Calculated properties

[Boltzmann equation in PET-MAD, on a structure that the potential relaxed and DFT didn't] ordered Ge₀.₅Si₀.₅ (space group R3̄m), temperature: 300: mean lattice thermal conductivity at 300 K by the Boltzmann equation in a learned potential = 41.05 W/(m K), lattice thermal conductivity in its best direction at 300 K by the Boltzmann equation in a learned potential = 49.66 W/(m K), lattice thermal conductivity in its worst direction at 300 K by the Boltzmann equation in a learned potential = 23.82 W/(m K), ratio of the best direction's lattice thermal conductivity to the worst's at 300 K by the Boltzmann equation in a learned potential = 2.09, mean lattice thermal conductivity with one isotope of each element at 300 K by the Boltzmann equation in a learned potential = 45.31 W/(m K), mean width of the phonons, as a share of their frequency, at 300 K by the Boltzmann equation in a learned potential = 0.35 %
[r²SCAN] Hf₂YbNdSi₈C₃N₁₁ (space group P1): formation energy = -1.3 eV per atom
[GGA-PBEsol] Sc5Cu12Al12 (space group I-43m): net magnetic moment = 0.0 μB per atom
[HSE] Cu₂Mg₂Ca₃As₄ (space group P3̄m1): theoretical least direct gap = 1.47 eV
[strained cells' stresses (r2SCAN)] ordered AuIn₀.₅Ga₀.₅Te₂ (space group I4̄): longitudinal modulus, as AMSET was given it = 33 GPa
[r2SCAN+U] Cu4Mg3MoO8 (space group R-3m): shear modulus = 48 GPa, Young's modulus = 128 GPa
[r²SCAN] Cd₃PrP₃ (space group P6₃/mmc), (0001) surface plane (remark: may be polar): surface energy = 0.7 J/m²
[r2SCAN+rVV10, for the best-conducting or the mean polarisation] ZrAlTe (space group P4/nmm) (remark: above a zero of ε1 at 1.52 eV that is too damped to count): energy of the lowest plasmon for the best-conducting or the mean polarisation = 17.40 eV